{"compound": "SiC", "space_group": "#8", "system": "(010) slab, film thickness 4.2 Å", "method": "MACE-MPA-0 (machine-learned potential)", "γ_surf [J m-2]": 1.25, "measured": "SiC (phase not stated): mean surface energy 2.8 J/m² (ceramic)"}
{"compound": "ordered Sn0.5Si0.5O2", "space_group": "#65", "system": "(010) slab, film thickness 12.9 Å", "method": "DFT-r2SCAN", "γ_surf [J m-2]": 1.42}